{"compound": "amorphous InGaZnO4 with a low mass density of 4.75 g cm⁻³", "system": "In atom (bonded to 5 O; to 6 O without the defect; 2.01 Å from the defect) at an O vacancy (charge 0; the missing O was bonded to 3 In; nearest metals In at 1.7 Å, In at 1.9 Å, In at 2.0 Å, Zn at 3.1 Å and Zn at 3.4 Å)", "method": "r2SCAN", "remark": "not checked against measurements; a learned potential made the glass; with the core hole its sign may differ", "In 1s binding energy shift without final-state effects, relative to the In average in the defect-free film [eV]": 0.46, "initial-state In 1s core-level binding energy shift relative to the same atom in the defect-free structure [eV]": 0.57}